First-principles data

When Al7As3Sb4 [R3] (on the lattice of Ga7As3Sb4) is calculated with r2SCAN meta-GGA, the m$_e$* is 0.33 m0.
We ran r²SCAN+D3(BJ) on C$_6$H$_2$F$_4$O$_2$ [P2$_1$/c] (ε$_{biax}$ = +1% in the (010) plane) and found that its m$_e$* is 0.62 m0.